DFT results

* LiAcIr2Ga2 (No. 164): r²SCAN density of states at the Fermi energy including spin-orbit interaction 0.35 per eV per atom